{"formula": "monoclinic IrTeCl₂", "sg": "C2/m", "xc": "HSE06", "calculated least direct gap [eV]": 1.98, "calculated band gap with spin-orbit coupling [eV]": 1.79, "calculated least direct gap with spin-orbit coupling [eV]": 1.89}
{"formula": "trigonal SrCrAtO₆", "sg": "P312", "xc": "r2SCAN", "formation energy [eV/atom]": -1.6}